Computed values

BH3 adsorbed on the Cu(111) surface | optB88-vdW//rev-vdW-DF2 (remark: the same calculation in rev-vdW-DF2 missed its lab check) | surface binding energy of the adsorbate, Eb (negative if bound) -1.28 eV
SiHMe3 adsorbed on amorphous Si3N4 with 4.3 NH2 and 4.3 NH per nm², adsorbed as the whole molecule, 0.86 per square nanometre | rev-vdW-DF2//r2SCAN+rVV10 (remark: not checked against measurements; one small patch, and a learned potential made the glass; the surface is metastable, as it has a lower form; at best metastable, as a reacted form is lower in r2SCAN+rVV10) | adsorption energy, negative when adsorption is favourable -0.40 eV
ZrCl4 adsorbed on α-cristobalite SiO2(101) with a mixed termination of 2.4 trimethylsiloxy and 2.4 OH nm⁻², adsorbed as the whole molecule, 0.61 per square nanometre | RPBE-D3//r2SCAN+rVV10 (remark: not checked against measurements; distant slab atoms move, so it may depend on the cell's size; one of several forms of this termination) | adsorption energy, negative when adsorption is favourable -0.60 eV
HNMe2 adsorbed on Si(100)-(2×1), with one OH and one H on each dimer, and every OH on the same side of the row, adsorbed as the whole molecule, 0.85 per square nanometre | RPA@PBEsol//r2SCAN+rVV10 (remark: not checked against measurements) | adsorption energy, negative when adsorption is favourable -0.69 eV
H2 on CH2CHCHCH2/Ru(0001) at a precoverage of 2.0 CH2CHCHCH2/nm², surface cell area 1.02 nm² | r2SCAN+rVV10//rev-vdW-DF2 (remark: the same calculation in rev-vdW-DF2 missed its lab check on clean surfaces; an adsorbed state may be short-lived) | surface binding energy of the adsorbate, Eb (negative if bound) -0.53 eV
SiH2F2 adsorbed on Si-terminated C54-TiSi2(111) | r2SCAN+rVV10//rev-vdW-DF2 (remark: the same calculation in rev-vdW-DF2 missed its lab check; some starts fell apart, so it may be short-lived) | surface binding energy of the adsorbate, Eb (negative if bound) -0.45 eV | formation energy relative to HF(g), SiH4(g) and H2(g) -3.06 eV
BuOH adsorbed on bare Mo(110), adsorbed as the whole molecule, 0.89 per square nanometre | vdW-DF2 (remark: the same calculation in r2SCAN+rVV10 missed its lab check) | adsorption energy, negative when adsorption is favourable -0.86 eV
AlEt3 adsorbed on amorphous Al2O3 with 7.2 F per nm², adsorbed as the whole molecule, 0.90 per square nanometre | RPBE-D3//r2SCAN+rVV10 (remark: not checked against measurements; partly dissociated, with a bond stretched by over 18%; one small patch, and a learned potential made the glass; counts from the monomer, though the vapour can be largely dimers; the surface is metastable, as it has a lower form; a bond of the surface opens) | adsorption energy, negative when adsorption is favourable -1.59 eV
adsorbed CH4 on β-phase Mo2N(001) with a mixed Mo–N termination | optB88-vdW//rev-vdW-DF2 (remark: the same calculation in rev-vdW-DF2 missed its lab check) | surface binding energy of the adsorbate, Eb (negative if bound) -0.24 eV
WF6 adsorbed on the clean Rh(111) surface, adsorbed as the whole molecule, 1.01 per square nanometre | vdW-DF2 (remark: the same calculation in r2SCAN+rVV10 missed its lab check) | adsorption energy, negative when adsorption is favourable 0.09 eV
acetylacetone (enol) adsorbed on hydroxylated rutile SnO2(110), with 4.7 terminal OH and 4.7 bridging OH per nm², adsorbed as the whole molecule, 0.78 per square nanometre | r2SCAN+rVV10 (remark: not checked against measurements; depends on the slab's thickness) | adsorption energy, negative when adsorption is favourable -0.79 eV
W(NtBu)2(NMe2)2 adsorbed on a free sheet of graphene, adsorbed as the whole molecule, 0.77 per square nanometre | RPBE-D3//r2SCAN+rVV10 (remark: not checked against measurements) | adsorption energy, negative when adsorption is favourable -0.83 eV